r2SCAN+rVV10 predicts that Ni$_{\mathrm{i}}$ in In$_4$AsP$_3$ [#215] (ordered phase of the alloy) has a distance from the Ni atom to its nearest neighbour, P (charge +1) of 2.27 Å.
HSE06 predicts that Ni on Al's site in Ga3AlP4 [P-43m] (an ordered alloy) has a distance from the Ni atom to its nearest neighbour, P (charge 0) of 2.28 Å, a displacement of the Ni atom from the lattice site (charge 0) of 0.01 Å, a distance from the Ni atom to its nearest neighbour, P (charge -1) of 2.30 Å, a displacement of the Ni atom from the lattice site (charge -1) of 0.13 Å, a distance from the Ni atom to its nearest neighbour, P (charge -2) of 2.27 Å and a displacement of the Ni atom from the lattice site (charge -2) of 0.02 Å.